First-principles data

[DFT-HSE06] N_O defect in amorphous InGaZnO4, O site with Ga–O = 2.02 Å and In–O = 2.11, 2.16, 2.29 Å before defect formation (remark: a learned potential made the glass; not checked against measurements, and a related check on crystals missed; the RPA puts such levels lower in energy; one site in one model; includes a lasting rearrangement of the glass): transition level below conduction band (+1/-1) = 0.95 eV